Computed values

crystal & symmetry & theory & result \\
\hline
Sr3Sn2MoO9 & C2/m & r²SCAN+U & field gradient Vzz (Sn) -3.62 ×10²¹ V/m²; field gradient's asymmetry (Sn) 0.13; field gradient Vzz (Mo) -7.98 ×10²¹ V/m²; field gradient's asymmetry (Mo) 0.08; quadrupole coupling size (Mo) 4.24 MHz; highest NQR line (Mo) 1.27 MHz \\
Sr$_{2}$RhCu$_{3}$Sn$_{4}$ intermetallic & No. 115 & r2SCAN meta-GGA & states at the Fermi level per eV per atom of its element (Sr 4d) 0.44; states at the Fermi level per eV per atom of its element (Rh 4d) 0.85; states at the Fermi level per eV per atom of its element (Cu 3d) 0.11; states at the Fermi level per eV per atom of its element (Sn 5s) 0.056; states at the Fermi level per eV per atom of its element (Sn 5p) 0.47 \\
Ga$_2$PdSr$_2$Zn & Ibam & r2SCAN meta-GGA & unscreened plasma energy of free electrons 3.17 eV; least unscreened plasma energy over polarisations 2.18 eV; lowest plasmon 11.00 eV; plasmonic quality −ε1/ε2 at 633 nm 0.28; sunlight absorbed by an opaque piece 40 %; daylight through a 10 nm film 31 % \\
strontium lanthanum nitride SrLaN$_{2}$ & No. 12 & r2SCAN meta-GGA & net moment 0.0 μB/atom \\